DFT results

Calculations on a substitutional gallium impurity at the magnesium site (site 1 of 2) in high-pressure clinoenstatite (magnesium metasilicate) in C2/c (1 out of 12) with DFT-LDA (remark: doubtful: it includes the strain energy of another functional's geometry) yield a substitutional energy of 5.25 eV.
With GGA-PBEsol, we obtain for Cr substituting for V in Ba2VS4 in P21/m (1 in 4) a substitutional energy of 0.86 eV.
Calculations on a substitutional tin impurity at the titanium site (site 1 of 2) in hafnium titanium vanadium nitride HfTi2VN4 in P4mm (1 out of 8) with r2SCAN meta-GGA (remark: doubtful: the cells may be in different spin or electronic states, so their differences needn't come from the stated change) yield a substitutional energy of 5.53 eV.
With SevenNet-0+D3(BJ) (machine-learned potential), we obtain for P substituting for Se in Y2CdSe4 in I41/amd (1 in 16) a substitutional energy of 1.77 eV.
With r2SCAN+SOC, we obtain for a substitutional vanadium impurity at the tantalum site (next to 8 Mo and 6 Ta) in intermetallic Ta3Mo5 in I4mm (1 out of 12) (remark: doubtful: it includes the strain energy of another functional's geometry) a substitutional energy of 0.28 eV.
With r2SCAN+SOC, we obtain for a substitutional barium impurity at the lanthanum site in intermetallic LaPdSn in Pnma (1 out of 8) (remark: doubtful: it includes the strain energy of another functional's geometry) a substitutional energy of 0.98 eV.
Calculations on a substitutional aluminum impurity at the indium site (next to 4 P) in ordered In0.5Ga0.5P0.75As0.25 in Cm (1 out of 8) with r2SCAN+rVV10 yield a substitutional energy of -0.77 eV.
Calculations on Tl substituting for Al (site 2 of 3) in Y2MnPt3Al4 in C222 (1 in 12) with GGA-PBEsol yield a substitutional energy of 1.96 eV.
Calculations on a substitutional bismuth impurity at the selenium site (site 2 of 3) in ordered GaTe0.5Se0.375S0.125 in P1 (1 out of 6) with OFR2 (remark: doubtful: it includes the strain energy of another functional's geometry) yield a substitutional energy of 1.81 eV.
With GGA-PBEsol, we obtain for Cd substituting for Al in Ti3Cu4Al2 in P-3m1 (1 in 8) a substitutional energy of 0.96 eV.
With DFT-LDA, we obtain for a substitutional scandium impurity at the bismuth site (site 2 of 2) in GeBi4Te7 in P-3m1 (1 out of 12) (remark: doubtful: it includes the strain energy of another functional's geometry) a substitutional energy of -2.20 eV.
With MACE-MPA-0 (machine-learned potential), we obtain for a substitutional gallium impurity at the antimony site (next to 4 Ca and 8 Sb) in calcium diantimonide in Fddd (1 out of 16) a substitutional energy of 0.33 eV.